Calculated properties

1. SrNiPtZn2 (Cmcm): DFT-HSE06 ΔE_f -0.4 eV/atom
2. Ti2Ag3 (C2/m): DFT-r2SCAN ΔE_f 0.1 eV/atom
3. Ga6AlP3Bi4 (R3m): PET-OMAD-S (machine-learned potential) ΔE_f 0.0 eV/atom
4. Zr2AlC (R-3m): DFT-r2SCAN ΔE_f -0.8 eV/atom
5. CdSn3O4 (Amm2): rVV10 ΔE_f -1.3 eV/atom
6. MgBe2ZnSe2S2 (P2): DFT-r2SCAN ΔE_f -1.1 eV/atom
7. In2Mg (I4/mcm): r2SCAN+D3(BJ)-ATM ΔE_f 0.0 eV/atom
8. LuAu2In2 (I4/mmm): MS2 (remark: doubtful: it includes the strain energy of another functional's geometry) ΔE_f -0.4 eV/atom
9. Li2HgSiS3Se (Cm): PBEsol+D3 ΔE_f -0.9 eV/atom
10. Y3Cu2Al (P4/mmm): DFT-HSE06 (remark: doubtful: it includes the strain energy of another functional's geometry) ΔE_f -0.3 eV/atom
11. NaLa2TaS3O3 (Pc): MACE-MPA-0+D3(BJ) (machine-learned potential) ΔE_f -2.5 eV/atom
12. chalcopyrite zinc germanium arsenide (I-42d): DFT-PBEsol ΔE_f -0.1 eV/atom [measured: formation enthalpy = -73.2 kJ/mol]
13. Pb2SeTe (C2/m): PET-OMAD-S (machine-learned potential) ΔE_f -0.4 eV/atom
14. WTiGe2 (P-6m2): r2SCAN+SOC ΔE_f -0.1 eV/atom
15. Hf6CO2 (P-31m): LAK (remark: doubtful: it includes the strain energy of another functional's geometry) ΔE_f -1.4 eV/atom
16. ZrMoC2 (R3m): DFT-HSE06 ΔE_f -0.5 eV/atom
17. zirconium nitride iodide (P4/nmm): r2SCAN+D3(BJ) ΔE_f -1.7 eV/atom
18. Pb5SnSe6 (P-3m1): PET-MAD-S 1.6 (machine-learned potential) ΔE_f -0.6 eV/atom
19. Sc6Sn2C (Fm-3m): DFT-HSE06 ΔE_f -0.7 eV/atom
20. barium cuprate (Cmcm): DFT-HSE06 (remark: doubtful: it includes the strain energy of another functional's geometry) ΔE_f -1.7 eV/atom
21. Hg3SSe2 (Cc): DFT-r2SCAN ΔE_f -0.2 eV/atom
22. CaPbTi2O6 (Pmm2): DFT-r2SCAN ΔE_f -3.0 eV/atom
23. Ta2CoAl3 (R-3m): MACE-MPA-0 (machine-learned potential) ΔE_f -0.4 eV/atom
24. Ta3W2Nb (P4/mmm): SevenNet-l3i5 (machine-learned potential) ΔE_f -0.1 eV/atom